Formula  Symmetry  System  Theory  Result
MoAg  P2₁/m  -  GGA-PBEsol  energy of formation 0.38 eV/atom
YAgS₂  P3m1  -  r²SCAN  volume 23.4 Å³/atom
BaSr₂CaO₄  P4/mmm  -  SevenNet-0 (machine-learned potential)  volume 18.2 Å³/atom
Al2NP  Pmc21  -1% biaxial strain in the (010) plane  HSE  calculated band gap 1.35 eV